Computed values

Within r2SCAN+rVV10 on rescaled rev-vdW-DF2 geometries, N in place of one Si atom 0.6 Å below the Si-terminated hexagonal MoSi2(10-11) surface (structural relaxation displaces nitrogen from the site) (remark: the same calculation in rev-vdW-DF2 missed its lab check on pure metals; metastable, as a structure with a displaced host atom lies over 1 eV lower) is found to have a ΔE for host + NH3(g) → host with N in place of one Si + 3/2 H2(g) + Si(s) of 1.99 eV and a ΔE_seg (this site minus the equivalent site at 4.5 Å depth) of -1.95 eV.
Within LAK on r2SCAN geometries, a Ga atom (bonded to 4 O at 1.82 to 1.88 Å) (the lower in coupling of 2 such) in low-density non-crystalline InGaZnO4 (mass density 5.53 g/cm³) (defect-free quenched configuration #1) (remark: such values missed their lab check; a learned potential made the glass; the sign means little, as η is near 1) is found to have a ⁷¹Ga quadrupole coupling C_Q (eQV_zz/h) of 12.5 MHz.
C bound to the Al vacancy in RuAl [Pm-3m, cubic] (C coordinated by 4 Ru and 1 Al) was studied in RPBE on rescaled r2SCAN geometries (remark: not checked against measurements; the lone vacancy reconstructs, with one Ru atom moved from its own site to a site of Al), where its Eb of interstitial C to the vacancy (no ZPE, Eb > 0 for attraction) equals 1.08 eV and its vacancy trap binding energy for the carbon interstitial (attraction positive, r2SCAN ZPVE included) equals 1.10 eV.
the reaction CH4* → CH3* + H* on Ir(111) precovered with 5.8 I per nm² (1.03 nm² cell) was studied in harmonic transition-state theory on r2SCAN+rVV10//rev-vdW-DF2 (remark: the same calculation in rev-vdW-DF2 missed its lab check on clean surfaces' barriers), where its decadic logarithm of the forward rate coefficient in s⁻¹ at 200 °C equals 3.2, its decadic logarithm of the forward rate coefficient in s⁻¹ at 300 °C equals 4.5, its decadic logarithm of the forward rate coefficient in s⁻¹ at 400 °C equals 5.4, its log10 of the backward rate constant in site⁻¹ s⁻¹ at 300 °C and unit coverages equals 5.8 and its log10 γ (reaction probability per gas-phase collision with the surface, no blocking by the layer, 300 °C) equals -6.4.
Within CCSD(T)//ωB97X-D3(BJ), the gas-phase EI fragmentation pathway InH(NH2)2 + e⁻ → [InH(NH2)]⁺ + NH2 + 2e⁻ (remark: not checked against measurements; a structure keeps a stray imaginary mode) is found to have a minimum energy thermochemically required for the reaction at 0 K of 9.86 eV.
Within r²SCAN, a F interstitial defect in rock-salt ZrN [Fm-3m, cubic] (at the energy minimum of the migration path) (remark: not checked against measurements) is found to have a principal value of the isotropic elastic dipole tensor, P (positive = expansive) of 18.3 eV.
the reaction Ti(N(CH3)2)2(NH2)* + H* → Ti(N(CH3)2)(NH2)* + HN(CH3)2* on N/Ti-terminated TiN(100) was studied in optB88-vdW//rev-vdW-DF2 (remark: this method puts whole depositions too far uphill), where its reaction energy E_rxn, non-interacting separate adsorbates equals 0.28 eV.
Within r2SCAN-D4/SMD//B3LYP-D4, the aqueous-phase reaction between Si(NH2)4 and H2O forming NH3 and Si(OH)(NH2)3 (1 molar in pure water, molecules treated as undissociated, explicit solvent omitted) (remark: checked against only a few measurements) is found to have a ΔG_rxn at 25 °C of -53.6 kJ/mol.